Q: What does scalar-relativistic ωB97M-V give for the Se–Os pair (neutral atoms, isolated) (lowest state found, head-on (180° c.m. scattering), c.m. energies) (remark: not checked against measurements)?
A: The distance of closest approach at 300 eV is 0.916 Å, the distance of closest approach at 1000 eV is 0.679 Å and the distance of closest approach at 3000 eV is 0.503 Å.

Task: estimate the PBEsol (partly with r²SCAN force constants) + T-matrix and Boltzmann transport result for P at the Hf position in monoclinic HfO2 (No. 14) (defect charge -1, P in a relaxed off-site position, scattering by free carriers excluded, 1e20 defects per cm³) (remark: the same calculation in r2SCAN missed its lab check on dopants that give free carriers; the host's anharmonic force constants fit less well than usual).
Answer: average phonon-defect scattering rate at 1.5 THz due to the mass difference only 0.73 ns⁻¹, average phonon-defect scattering rate at 2 THz due to the mass difference only 2.2 ns⁻¹, average phonon-defect scattering rate at 3 THz due to the mass difference only 12 ns⁻¹, average phonon-defect scattering rate at 4 THz due to the mass difference only 37 ns⁻¹, average phonon-defect scattering rate at 6 THz due to the mass difference only 51 ns⁻¹ and average phonon-defect scattering rate at 8 THz due to the mass difference only 21 ns⁻¹

Q: What does r2SCAN meta-GGA give for an O atom (bonded to 1 In, 1 Ga and 1 Zn; 2.84 Å from the defect) at an O vacancy (charge 0; the missing O was bonded to 1 In, 2 Ga and 1 Zn; nearest metals Ga at 1.5 Å, Ga at 1.7 Å, Zn at 2.2 Å, In at 2.4 Å and Ga at 3.5 Å) in amorphous InGaZnO4 (remark: such values missed their lab check; a learned potential made the glass)?
A: The electric quadrupole coupling constant C_Q of the O-17 nucleus is 5.46 MHz and the quadrupolar asymmetry parameter ηQ is 0.60.

Task: estimate the CCSD(T)//PBE0-D3(BJ) result for the gas-phase reaction BaCp2 + H2O → BaCp(OH) + CpH (remark: not checked against measurements; the saddle lies below the separated products; the barrier from the reactants' complex may be much higher).
Answer: enthalpy of activation at 298 K (one step, relative to separated reactants) 27.1 kJ mol⁻¹

Q: What does r2SCAN meta-GGA give for TiN (No. 225) (stretched along [111], otherwise unconstrained) (remark: past the first instability in r2SCAN)?
A: The Ti-N bond length (most elongated bond of this type) under a tensile strain of 47.5% is 2.443 Å.

Q: What does transition-state theory on HSE06-D3(BJ)//r²SCAN+rVV10 give for the reaction N-H* + MoF6 → N-MoF5* + HF on amorphous Si3N4 with 4.3 NH2 and 4.3 NH per nm² (1.16 nm² cell, gas at 10 Pa) (remark: r2SCAN+rVV10 missed its lab check on sticking probabilities; a lower path may exist; its edge-sharing tetrahedra may be unusually reactive; one patch of a glass that a learned potential made; the slab has a lower form)?
A: The Arrhenius parameter Ea for the rate constant from the adsorbed state at 250 °C is 0.50 eV, the base-10 logarithm of the unimolecular rate constant from the adsorbed state in s⁻¹ at 250 °C is 7.2, the log10 of the rate constant of the reverse reaction in s⁻¹ at 250 °C is 7.8 and the log10 of the fraction of impinging molecules that react at 250 °C is -0.7.

Task: estimate the r²SCAN+rVV10 result for Ge at the Ga position in cubic GaSb.
Answer: number of unpaired electrons (q = +1) 0.0, number of unpaired electrons (q = 0) 1 and μ_Ge in the PAW sphere at defect charge state q = 0 0.12 Bohr magnetons

Task: estimate the HSE06-D3(BJ)//r²SCAN+rVV10 result for the reaction H* + H* → H2(g) (recombinative desorption) at two neighbouring top atoms (Si-H and Ge-H) on H/Si(111) (lateral cell area of 1.15 nm²) (remark: r2SCAN+rVV10 missed its lab check on barriers).
Answer: activation energy barrier (Ea) 2.16 eV, energy barrier of the reverse surface reaction, from adsorbed products 0.15 eV and overall reaction barrier, maximum energy rise from any state to a subsequent state, including product desorption 2.16 eV

Task: estimate the r2SCAN meta-GGA result for a Ga atom (neighbours O at 1.82, 1.82, 1.89 and 1.92 Å; nearest metal Ga at 2.87 Å; 3.89 Å from the defect) at an O vacancy (charge +1; the missing O was bonded to 3 Ga; nearest metals Ga at 1.9 Å, Ga at 2.0 Å, Ga at 2.2 Å, Ga at 3.1 Å and Ga at 3.3 Å) in glassy Ga2O3 (remark: not checked against measurements; a learned potential made the glass; this method's Ga and In couplings were 30 to 70% too small in two measured radicals; the isotropic part lacks core polarization; this form is never the stable one in HSE06).
Answer: A_iso(⁶⁹Ga) 77.5 MHz, ⁶⁹Ga principal hyperfine coupling (smallest in magnitude) 75.0 MHz, principal ⁶⁹Ga HFCC (middle in magnitude) 75.5 MHz and ⁶⁹Ga hyperfine coupling Azz (largest-magnitude principal value) 81.9 MHz

Task: estimate the HSE06 hybrid DFT result for an interstitial Ar atom in rhombohedral TiBaO3 (No. 160) (remark: the carriers may be the host's own; a lower state may be missing; the guest may have taken a host atom's site; a charge may not be stable; this method missed its lab check on levels).
Answer: ZPL (e⁻ capture at q = +3) 3.44 eV, relaxation energy for electron capture in charge state +3 1.21 eV, mean phonon energy Eph for capture of an electron by the +3 charge state 110 meV, classical ΔEb for nonradiative electron capture at charge +3 1.02 eV, free-to-bound emission peak (radiative electron capture, initial q = +3) 2.23 eV and FWHM at 300 K of the luminescence from electron capture by a centre of charge +3 0.87 eV

Task: estimate the binary-encounter-Bethe (BEB) theory on Hartree-Fock orbitals with an ωB97M-V threshold result for gaseous TiCl2Br2 (name: dibromodichlorotitanium) (remark: not checked against measurements; Hartree-Fock's electronic state may differ from DFT's).
Answer: total electron ionization cross section at 100 eV 15.3 Å², total electron ionization cross section at 200 eV 11.9 Å², total electron ionization cross section at 500 eV 6.83 Å² and total electron ionization cross section at 1000 eV 4.11 Å²

Q: What does detailed balance with unit sticking on optB88-vdW//rev-vdW-DF2 give for SiCl2(CH3)2 adsorbed on Ru(0001) (remark: the same calculation in rev-vdW-DF2 missed its lab check on binding energies)?
A: The log10 of the desorption rate constant in s⁻¹ at 200 °C is 8.8, the log10 of the desorption rate constant in s⁻¹ at 300 °C is 10.0 and the log10 of the desorption rate constant in s⁻¹ at 400 °C is 10.9.

Q: What does rev-vdW-DF2//r²SCAN+rVV10 give for the reaction In(CH3)3(g) + H* → In(CH3)2* + CH4(g) (exchange with a surface group; the molecule's C atom bonds to the surface group's H atom, and the rest of the molecule stays on the surface) at a surface P atom on H-covered InP(001)-2×2 (every dimer bearing a single H, lateral cell area of 1.39 nm²) (remark: not checked against measurements)?
A: The activation energy from the adsorbed state is 0.92 eV, the apparent activation energy (TS relative to the separated reactants) is 0.08 eV and the energy barrier of the reverse surface reaction, from adsorbed products is 1.33 eV.

Q: What does HSE06 on r²SCAN+rVV10 geometries give for the Mg_Li defect at the (11-20) 180° domain wall in R3c LiNbO3 (Y wall, defect charged +1, at (0.25, 0.25, 0.25) of the rhombohedral cell of the unpolarized parent, 82 Å² of wall for each defect) (remark: not checked against measurements; uncorrected for its images' field, which can attract the wall)?
A: The domain-wall step barrier through the defect, easier direction is 0.445 eV, the barrier to the wall stepping through the defect in the less favourable direction is 0.503 eV, the maximum cumulative energy rise as the domain wall passes the defect, easier direction is 0.550 eV and the overall barrier to wall passage through the defect, higher-barrier direction is 0.554 eV.

Q: What does HSE06 hybrid DFT give for S at the O position in monoclinic ZrO2 (4e Wyckoff site with mixed coordination by zirconium (3) and oxygen (1), ⟨d⟩ = 2.21 Å over all neighbours) (remark: a further charge may be stable; a charge may not be stable)?
A: The minimum stable charge q_min is -2 e.

Task: estimate the r²SCAN+rVV10 with PBEsol's Born charges and ε∞ result for the layered Ruddlesden-Popper perovskite Ba4Sn3O10 (stress-free, space group I4/mmm, the ideal Ruddlesden-Popper cell's axes a ≤ b, single domain at 0 K and fixed strain) (remark: not checked against measurements).
Answer: εr along b between E = −1 and +1 MV/cm 18.4, change in polarization along b on applying 1 MV/cm 1.54 μC/cm2 and charged energy density for a b-axis field of 1 MV/cm 0.77 J/cm³

Task: estimate the optB88-vdW//rev-vdW-DF2 result for SiCl4 on CsCl-structured RuSi(110), mixed Ru/Si termination (remark: the same calculation in rev-vdW-DF2 missed its lab check on binding energies).
Answer: harmonic Gibbs free energy of adsorption at 10 Pa and 200 °C 0.66 eV, harmonic Gibbs free energy of adsorption at 10 Pa and 300 °C 0.89 eV and harmonic Gibbs free energy of adsorption at 10 Pa and 400 °C 1.12 eV

Q: What does r²SCAN+rVV10 give for the reaction Si-N + NH3 → Si-NH2 + H-N of one molecule with one Si-N bond in silicon-rich a-SiN:H ([H] = 13 at.%, cell composition Si52N56H16) (single typical site: bond length 1.75 Å, Si under attack with 4 N neighbors, departing N with 3 Si neighbors and angles to the bond of 118° and 127°) (remark: barely checked against measurements; the glass is a bond-switching model; probably about 0.2 eV too low, to judge by coupled cluster on molecules; the attacked bond doesn't fully break; a higher saddle may lie on the way)?
A: The TS energy (relative to the isolated molecule and bare glass) is 2.57 eV and the E_act with respect to the molecule's most favorable state next to the bond is 3.17 eV.

Task: estimate the r²SCAN ΔSCF result for an O atom (neighbours Zn at 2.00 Å (which has 4 O), In at 2.10 Å (5 O), In at 2.11 Å (6 O), Zn at 2.13 Å (4 O); 2.59 Å from the defect) at an O vacancy (charge 0; the missing O was bonded to 2 In and 2 Zn; nearest metals In at 1.4 Å, Zn at 2.2 Å, Zn at 2.6 Å, Zn at 2.6 Å and In at 2.7 Å) in amorphous 5:1:6 indium-gallium-zinc oxide (remark: not checked against measurements; a learned potential made the glass).
Answer: O 1s XPS binding energy shift vs. the mean over O atoms in the defect-free film 0.29 eV

Task: estimate the scalar-relativistic MP2 result for an isolated pair of neutral Fe and Pt atoms (lowest electronic state found, head-on collision, by centre-of-mass energy) (remark: not checked against measurements; lacks spin-orbit coupling, which matters here).
Answer: distance of closest approach at 100 eV 1.073 Å

Task: estimate the ωB97M-V//r²SCAN+rVV10 result for the reaction CH3(g) + H* → CH4(g) (abstraction by a radical) at a surface C atom on H-covered diamond(111) (lateral cell area of 0.88 nm²) (remark: r2SCAN+rVV10 missed its lab check on barriers).
Answer: activation energy from the adsorbed state 0.53 eV, apparent activation energy (TS relative to the separated reactants) 0.39 eV, energy barrier of the reverse surface reaction, from adsorbed products 0.76 eV and overall reaction barrier, maximum energy rise from any state to a subsequent state, including product desorption 0.53 eV

Q: What does HSE06 on r²SCAN geometries give for an O atom (bonded to 1 In and 3 Zn; 2.55 Å from the defect) at an O vacancy (charge +2; the missing O was bonded to 4 Zn; nearest metals Zn at 2.0 Å, Zn at 2.4 Å, Zn at 2.4 Å, Zn at 2.5 Å and Zn at 3.2 Å) in non-crystalline In-Zn oxide of metal composition In:Zn = 1:5 (remark: such values missed their lab check; a learned potential made the glass; includes a lasting rearrangement of the glass)?
A: The electric quadrupole coupling constant C_Q of the O-17 nucleus is -2.79 MHz.

Q: What does HSE06 hybrid DFT give for O at the Te position in monoclinic As2Te3 (4i Wyckoff site, 3 As neighbours, mean distance 2.82 Å) (remark: this charge state isn't settled)?
A: The O–As nearest-neighbour bond length for charge 0 is 1.68 Å, the displacement of O from the lattice site in charge state 0 is 0.82 Å, the O–As nearest-neighbour bond length for charge -2 is 1.67 Å and the displacement of O from the lattice site in charge state -2 is 0.64 Å.

Q: What does HISS give for V_O near the interface of SiO2 on Si0.5Ge0.5(001), Si0.5Ge0.5 lattice-matched in plane to Si (distance to interface 2 = 2.1 Å, in a-SiO2, Si coordination number 2) (remark: one site in one model; the defect moves or rebonds away from this site; the same calculation in HSE06 missed its lab check)?
A: The U_eff = E(q+1) + E(q−1) − 2E(q) at q = +1 is -0.78 eV.